DFT results

1. GeP (P-3m1): r2SCAN+rVV10 plasma frequency 0.43 eV, root mean square (RMS) electron velocity on the Fermi surface 2.60 ×10⁵ m/s, ρλ 761 ×10⁻¹⁶ Ω m², smallest principal plasma frequency 0.32 eV, largest principal value of ω_p 0.60 eV, resistivity × MFP along the best axis 458 ×10⁻¹⁶ Ω m²